MACE-MPA-0 (machine-learned potential) run on NdGaGe (#187) (remark: not the ground state) finished: C44 = 55.33 GPa, Poisson's ratio (Hill) = 0.233, longitudinal sound velocity v_l (polycrystalline) = 4.317 km/s, polycrystalline shear wave velocity = 2.548 km/s, Debye characteristic temperature from elastic data = 299.0 K
r2SCAN+rVV10 run on Bi₂In₄SeTe₈ (#8) finished: theoretical direct band gap = 0.448 eV